Ca5OSe4 [I-4m2] (same cell size and shape as Cd5OSe4) was studied in HSE06, where its computed smallest direct gap equals 3.861 eV.

Within r2SCAN, AlGa4In2N7 [Imm2] is found to have a density of 6.097 g/cm³, a mean distance to the nearest neighbour of 1.986 Å, a lattice constant a of 3.257 Å, a lattice constant b of 3.258 Å, a lattice constant c of 32.52 Å and a mean distance from the N site to its 4 nearest neighbours of 2.004 Å.